Computed values

## the gas-phase protolysis MoCl5 + (CH3)2NNH2 → Mo(CH3N(CH3)NH)Cl4 + HCl
ωB97M-V//ωB97X-D3(BJ) results
Eckart tunneling coefficient of the highest-lying transition state at 100 °C: 1
Eckart tunneling coefficient of the highest-lying transition state at 200 °C: 1
Eckart tunneling coefficient of the highest-lying transition state at 300 °C: 1
Eckart tunneling coefficient of the highest-lying transition state at 400 °C: 1

## single interstitial Ru atom in a-HfO₂, charge +1, Fermi level at mid-gap, mean over cells' lowest sites
HSE06 on r2SCAN geometries results
remark: not checked against measurements; a learned potential made the glass
insertion energy relative to an isolated Ru atom: -2.97 eV